First-principles data

α-Al2O3, Cl_O–Cl_O complex, charge +1, spin 1/2, about C1 symmetry, nucleus: O with 4 Al at 1.80 to 2.01 Å, 1.8 Å from the atom with the most spin / DD-PBE0 on HSE06 geometries (remark: this charge is never the stable one) / a_iso(¹⁷O): -56.7 MHz / anisotropic ¹⁷O hyperfine coupling constant b (A∥ = a + 2b): -5.36 MHz / site spin magnetisation (Voronoi-cell integration): 0.037 electrons
monoclinic HfO2 (space group P21/c), C on O's site next to In on Hf's site, charge 0, spin 1/2, on the O site with 3 Hf at a mean 2.08 Å, about C1 symmetry, nucleus: O with 3 Hf at 2.05 to 2.10 Å, 2.82 Å from the atom with the most spin / DD-PBE0 on HSE06 geometries / a_iso(¹⁷O): -8.54 MHz / anisotropic ¹⁷O hyperfine coupling constant b (A∥ = a + 2b): -3.55 MHz / quadrupolar coupling constant χ of oxygen-17: -0.83 MHz / site spin magnetisation (Voronoi-cell integration): 0.022 electrons
monoclinic ZrO2, Ta_Zr–Y_Zr complex, charge +1, spin 1/2, about C1 symmetry, nucleus: O with 3 Zr at 2.06 to 2.16 Å, 2.69 Å from the atom with the most spin / HSE06 / a_iso(¹⁷O): -2.65 MHz / anisotropic ¹⁷O hyperfine coupling constant b (A∥ = a + 2b): -4.52 MHz / quadrupolar coupling constant χ of oxygen-17: -0.53 MHz / asymmetry parameter η: 0.79 / site spin magnetisation (Voronoi-cell integration): 0.024 electrons / PAW-sphere s spin population of the atom: 0.001 electrons
cubic Y2O3 (space group Ia-3), Co on Y's site, charge -2, spin 1, on the Y site with 6 O at a mean 2.28 Å, about C1 symmetry, nucleus: O with 4 Y at 2.24 to 2.30 Å, 3.74 Å from the atom with the most spin / HSE06 / a_iso(¹⁷O): 3.23 MHz / anisotropic ¹⁷O hyperfine coupling constant b (A∥ = a + 2b): 0.52 MHz / quadrupolar coupling constant χ of oxygen-17: -0.75 MHz / asymmetry parameter η: 0.87 / site spin magnetisation (Voronoi-cell integration): -0.026 electrons / PAW-sphere s spin population of the atom: -0.001 electrons